DFT results

gallium(III) nitride, V_Ga–S_N complex, charge 0, spin 1, about C1 symmetry, nucleus: Ga with 4 N at 1.93 to 1.97 Å, 1.93 Å from the atom with the most spin
functional: HSE06
remark: the isotropic part lacks core polarization
smallest-magnitude principal value of the ⁶⁹Ga hyperfine tensor: -46.9 MHz
⁶⁹Ga principal hyperfine coupling constant (second largest in magnitude): -48.0 MHz
principal value of A(⁶⁹Ga) with the greatest magnitude: -48.3 MHz

gallium(III) arsenide, W_Ga, charge +1, spin 1, about Td symmetry, nucleus: Ga with 4 As at 2.45 to 2.46 Å, 8.01 Å from the atom with the most spin, mean of 12 alike
functional: HSE06
remark: the isotropic part lacks core polarization
smallest-magnitude principal value of the ⁶⁹Ga hyperfine tensor: 1.95 MHz
⁶⁹Ga principal hyperfine coupling constant (second largest in magnitude): 1.96 MHz
principal value of A(⁶⁹Ga) with the greatest magnitude: 2.34 MHz

monoclinic gallia, S_O–Li_Ga complex, charge +1, spin 1/2, on the Ga site with 4 O at a mean 1.84 Å and the O site with 3 Ga at a mean 1.91 Å, about C1 symmetry, nucleus: Ga with 5 O at 1.93 to 2.07 Å and 1 S at 2.38 Å, 2.38 Å from the atom with the most spin
functional: HSE06
remark: this charge is never the stable one; the isotropic part lacks core polarization
smallest-magnitude principal value of the ⁶⁹Ga hyperfine tensor: -51.1 MHz
⁶⁹Ga principal hyperfine coupling constant (second largest in magnitude): -52.0 MHz
principal value of A(⁶⁹Ga) with the greatest magnitude: -55.3 MHz